Calculated properties

Zr6C5O (C2/m) by LDA (remark: doubtful: it includes the strain energy of another functional's geometry) -> formation energy -1.3 eV atom⁻¹
Zr2Ti2Cr3N7 (No. 160) by MACE-MPA-0 (machine-learned potential) -> formation energy -1.1 eV atom⁻¹
PdAu2In (No. 119) by PET-OMAD-S (machine-learned potential) -> formation energy -0.3 eV atom⁻¹
Mg2BiPO6 (No. 63) by HSE06 -> formation energy -2.4 eV atom⁻¹
Sc2Ir6B (No. 225) by LDA (remark: doubtful: it includes the strain energy of another functional's geometry) -> formation energy -0.8 eV atom⁻¹
Mo4Se5Te3 (Cm) by PET-MAD-S 1.6+D3(BJ) (machine-learned potential) -> formation energy -0.6 eV atom⁻¹
Sr3Zn3SiGe2 (No. 155) by r2SCAN+D3(BJ) (remark: doubtful: it includes the strain energy of another functional's geometry) -> formation energy -0.6 eV atom⁻¹
ordered LaTa0.5Nb0.5O4 (No. 5) by r²SCAN -> formation energy -3.5 eV atom⁻¹
MgCd2Te2Se (No. 1) by HSE06 -> formation energy -0.8 eV atom⁻¹
Pd8Si2P (C2/m) by PBEsol -> formation energy -0.6 eV atom⁻¹
Sr2NbSbO7 (No. 8) by LAK (remark: doubtful: it includes the strain energy of another functional's geometry) -> formation energy -2.8 eV atom⁻¹
monoclinic lanthanum oxyorthosilicate by SevenNet-l3i5 (machine-learned potential) -> formation energy -3.3 eV atom⁻¹